Simulation summary

crystal, space group, system, functional, strain-induced change in total energy [meV per atom], applied uniaxial stress (σ > 0 for tension) [GPa]
ordered Ge₀.₂₅Si₀.₇₅O₂, "P3, No. 143", under uniaxial strain of -1.6% in the [0001] direction, MACE-MPA-0 (machine-learned potential), 2.568, -3.040